With DFT (LDA), we obtain for TiHfIr2 in No. 123 a density of states within about 0.2 eV of the Fermi energy of 0.669 states/eV per atom and an avg. Fermi velocity vF of 3.719 10⁵ m/s.
With r2SCAN+D3(BJ), we obtain for Sc2B in No. 164 a density of states within about 0.2 eV of the Fermi energy of 0.823 states/eV per atom and an avg. Fermi velocity vF of 2.442 10⁵ m/s.
Calculations on NiAu2Zn3 in No. 123 with DFT-PBEsol yield a density of states within about 0.2 eV of the Fermi energy of 0.348 states/eV per atom, a Drude ħω_p (c-axis component) of 6.833 eV, a directionally averaged resistivity–mean free path product of 8.774 10⁻¹⁶ Ω m², an in-plane ρλ product of 7.938 10⁻¹⁶ Ω m² and a ρ × λ parallel to the c axis of 11.12 10⁻¹⁶ Ω m².
Calculations on AgZnSbO4 in I-4 (on the lattice of AgZnAsO4) with DFT (LDA) yield a density of states within about 0.2 eV of the Fermi energy of 0.243 states/eV per atom.